Computed values

r2SCAN+rVV10 run on O₈PdS₂ [C2/m], at 600 K finished: frequency ω at which the normalized cumulative κ_L of 100 nm grains reaches 90% = 356 cm⁻¹